Simulation summary

## orthorhombic Sm2Te3 (samarium(III) telluride) [Pnma]
PET-OMat-S (machine-learned potential) results
formation energy: -1.45 eV per atom